Calculated properties

## amorphous HfO2 with 6.7 OH per nm², carrying the product of Ru(tmm)(CO)3 → Ru(tmm)(CO)2* + CO, reaction Ru(tmm)(CO)2* + H2 → RuH(CO)2(tmm·H)* (and then RuC6H8O2 leaves to the gas), 1.19 nm² cell, gas at 10 Pa
transition-state theory on HSE06-D3(BJ)//r²SCAN+rVV10 results
remark: not checked against measurements; one patch of a glass that a learned potential made
log10(k/s⁻¹) from the adsorbed state at 250 °C: 4.7

## methylated amorphous SiO2 (a model of SiOCH), with 2.8 Si-CH3 and 1.4 OH per nm², reaction O-[C3H9Si]* + Al(iBu)3 → O-Al(iBu)2* + [C3H9Si]iBu (Al(iBu)3 = triisobutylaluminium) at a full inhibitor layer of (dimethylamino)trimethylsilane (bound by SiMe3(NMe2) + H* → SiC3H9* + C2H7N; 0.7 per nm²), 1.45 nm² cell
ωB97M-V//r²SCAN+rVV10 results
remark: not checked against measurements; one patch of a glass that a learned potential made; the slab may have a lower form
transition-state energy relative to the separated reactants: 0.86 eV
activation barrier from the adsorbed state: 1.83 eV
final-state energy with products adsorbed, relative to reactants at infinite separation: -1.31 eV
overall energy change of reaction from isolated reactants to isolated products: -0.70 eV

## pristine Ru(0001), reaction Hf(NMe2)4 → Hf(NMe2)3* + NMe2* (Hf(NMe2)4 = tetrakis(dimethylamido)hafnium) at a full inhibitor layer of octylphosphonic acid (bound by OctPO3H2 → PC8H18O3* + ½ H2; 5.7 per nm²), 1.57 nm² cell, gas at 10 Pa
transition-state theory on optB88-vdW//r²SCAN+rVV10 results
remark: not checked against measurements; a structure isn't fully relaxed; a surface atom is drawn up, over an unknown barrier; from a constrained structure, not a true saddle; with estimated vibrations
kB T² d ln k/dT for the reaction from the adsorbed state at 250 °C: 6.87 eV
log10(k/s⁻¹) from the adsorbed state at 250 °C: -57.6
log10 of the reaction probability at 250 °C: -70.0

## pristine W(110), tris(dimethylamino)silane adsorbed on a full inhibitor layer of butanethiol (bound by BuSH → C4H9S* + ½ H2; 6.1 per nm²), less one molecule per cell,, 1.48 nm² cell
rev-vdW-DF2//r²SCAN+rVV10 results
remark: not checked against measurements; the reference layer relaxed to a lower form
non-dissociative adsorption energy (negative if bound): -0.50 eV

## clean (100)-oriented TiN surface, reaction LaCp3 → La(C5H5)2* + C5H5* (LaCp3 = tris(cyclopentadienyl)lanthanum) at a full inhibitor layer of aniline (bound by aniline → C6H6N* + ½ H2; 4.5 per nm²), 1.78 nm² cell, gas at 10 Pa
transition-state theory on optB88-vdW//r²SCAN+rVV10 results
remark: not checked against measurements; a surface atom is drawn up, over an unknown barrier; from a constrained structure, not a true saddle; its electronic state is in doubt; the final products' energy is unknown; with estimated vibrations
base-10 logarithm of the per-site net rate in s⁻¹ at 150 °C, assuming no competing reactions: -83.4
base-10 logarithm of the per-site net rate in s⁻¹ at 250 °C, assuming no competing reactions: -67.7
base-10 logarithm of the per-site net rate in s⁻¹ at 350 °C, assuming no competing reactions: -57.0

## bare Cu(111), reaction Hf(OiPr)4 → Hf(OiPr)3* + OiPr* (Hf(OiPr)4 = tetraisopropoxohafnium) at a full inhibitor layer of acetic acid (bound by AcOH → C2H3O2* + ½ H2; 6.7 per nm²), 1.48 nm² cell
optB88-vdW//r²SCAN+rVV10 results
remark: not checked against measurements; a product has no bond to the surface, and might desorb; a surface atom is drawn up, over an unknown barrier; the inhibitors move aside, over an unknown barrier
final-state energy with products adsorbed, relative to reactants at infinite separation: 0.03 eV

## Mo(110)-(2×1)-O (0.5 ML, threefold hollow sites), reaction HfCp(NMe2)3 → Hf(NMe2)3* + C5H5* (HfCp(NMe2)3 = (cyclopentadienyl)tris(dimethylamido)hafnium), 1.12 nm² cell
optB88-vdW//r²SCAN+rVV10 results
remark: r2SCAN+rVV10 missed its lab check on barriers; a higher saddle may lie on the way; crowded by its periodic images; the saddle may be that of another motion
activation barrier from the adsorbed state: 1.18 eV
transition-state energy relative to the separated reactants: -0.57 eV